Simulation summary

ordered Zr0.5Ti0.5O2, (001) film, about 8 Å thick ({001} on the underlying tetragonal axes), with S for the outermost O by TPSS => ionisation energy 6.9 eV
ordered In0.5Ga0.5S0.5Se0.5 (P3m1, #156), sheet, 4 layers by r2SCAN+D3(BJ) (remark: doubtful) => ionisation energy 6.3 eV
Pt3Pd3Si2Ge (P-6, #174) by MS2 (remark: doubtful: it includes the strain energy of another functional's geometry) => mixing enthalpy with respect to P-62m PtPdSi and P-62m PtPdGe -14.44 meV per atom
Hf2TiC3 (P-3m1, #164), (10-10) surface plane, 11.1 Å film by DFT (r2SCAN) => density of states within about 0.2 eV of the Fermi energy 0.420 states/eV per atom
AlPO4 (P21, #4) by PBE+D3 => calculated Eg 5.4 eV; vs lab value: AlPO4 (phase not stated): optical gap 8.1 eV
3R-MoS2 (R3m, #160), sheet, 1 layer by DFT (PBEsol) => electron affinity 4.2 eV; vs lab value: MoS2 (P63/mmc): electron affinity 4 eV
popovite (Cu5As2O10) by DFT (r2SCAN) (remark: doubtful) => total magnetic moment per atom 0.2 μB/atom
antifluorite Ca2Si by DFT (LDA) => polycrystalline shear modulus in the Voigt-Reuss-Hill approximation 26.28 GPa, modulus of elasticity (Hill average) 65.15 GPa, second-order elastic constant C11 90.34 GPa, second-order elastic constant C12 17.34 GPa, second-order elastic constant C44 21.04 GPa, Poisson's ratio νH in the Hill approximation 0.239
rock salt BaTe (Fm-3m, #225), (110) surface plane, 12.5 Å film by DFT (PBE) => average nearest-neighbour interatomic distance 3.452 angstrom, film thickness measured between the outermost atomic centers 9.985 angstrom, minimum interatomic distance 3.395 angstrom
AgTaS3 (Cmcm), (110) surface, 13.2 Å film by DFT (PBE) => average nearest-neighbour interatomic distance 2.447 angstrom, film thickness measured between the outermost atomic centers 12.69 angstrom, minimum interatomic distance 2.344 angstrom
TiMoN2 (P-6m2), (11-20) surface, 7.0 Å film by RPBE => specific surface energy 1.3 J m⁻²
NiCuAl5 (R3m), neutral Al vacancy (site 3 of 5), 28-atom cell by DFT (PBEsol) => avg. 1NN radial relaxation around the defect (+ outward, − inward) -0.021 angstrom, maximum host-atom displacement 0.053 angstrom